Computed values

Sc2SiSe [R-3m] was studied in HSE12, where its theoretical band gap equals 0.00 eV.
Within DSH, K2TlAsBr6 [R3] is found to have a theoretical band gap of 3.02 eV.
NbTa3 [P42/mmc] was studied in DFT-HSE06, where its theoretical band gap equals 0.00 eV.
Within r²SCAN+D3(BJ)+SOC, InAl2GaAs2Sb2 [Pm] is found to have a theoretical band gap of 0.34 eV.